Computed values

bare Ge(100), with buckled dimers (p(2×2)), reaction MoO2Cl* → MoO2* + Cl* (further dissociation; following MoO2Cl2 → MoO2Cl* + Cl*; the grafted Mo is bonded to three Ge of the surface), 1.28 nm² cell
functional: r²SCAN+rVV10
length of the newly formed Cl-Ge bond in the product: 2.17 Å